Simulation summary

W adatom on free-standing single-layer hexagonal BN with a four-atom vacancy (one N plus its three nearest neighbours) and 6 O-substituted rim atoms, relaxed adsorption geometry by r2SCAN+rVV10 (remark: this method missed its lab check) → distance from the sheet's mid-plane 1.79 angstrom